DFT (PBE) run on Cr9Ga2Bi (Pmmm) finished: lattice constant a = 4.702 Å, lattice constant b = 4.702 Å, lattice constant c = 14.15 Å
MACE-MPA-0+D3(BJ) (machine-learned potential) run on CsCdAs3O6 (R3) finished: lowest optical phonon at the zone centre (negative if imaginary) = 50.34 cm⁻¹
rev-vdW-DF2 run on ordered ZnS0.5Te0.5 (P-4m2), biaxially strained by -2.25% in the (110) plane finished: hole mass (harmonic mean over directions) = 0.205 m_e, energy relative to the unstrained cell = 5.731 meV/atom, mean in-plane stress, positive in tension = -1.621 GPa
hybrid DFT (HSE06) run on Zn4InAlO7 (P63/mmc) finished: computed band gap = 2.9 eV
PET-OMat-S (machine-learned potential) run on ordered In0.75Ga0.25N (R3m) finished: volume = 15 Å³/atom
r²SCAN+rVV10 run on SnSSe, nanosheet, both in-plane lattice constants changed by -0.8% (remark: doubtful) finished: electron affinity = 5.3 eV
DFT (PBE) run on YInSi2O7 (C2), -3% strain along the [001] axis, no transverse cell relaxation finished: mean distance to the nearest neighbour = 1.735 Å, shortest distance from In to its first shell of neighbours = 2.164 Å, longest distance from In to its first shell of neighbours = 2.203 Å
rVV10+U run on BiSbCr2O6 (R3) finished: largest spin moment on one atom = 3.006 μB